First-principles data

We ran HSE06 hybrid DFT on KLaCrO₃ (space group C2) and found that its largest on-site spin moment is 2.746 μ_B. We ran r2SCAN meta-GGA on CrNbO₄ (space group I-4m2) ((110) in-plane biaxial strain of +1%) and found that its largest on-site spin moment is 2.858 μ_B, its E_strained − E_unstrained is 1.441 meV/atom and its average in-plane stress (tensile positive) is 2.150 GPa.